DFT results

Si on Al's site near the interface of amorphous Al2O3 on amorphous SiO2, 1.7 Å into the amorphous Al2O3 from interface 2, at a site bonded to 4 O
functional: HISS
remark: one site in one model; includes a wider rearrangement of the stack; not converged with the cell's size; an unsure charge correction; the same calculation in HSE06 missed its lab check
Fermi level above the amorphous Al2O3 VBM at which charge states +1 and -1 have equal formation energy: 5.22 eV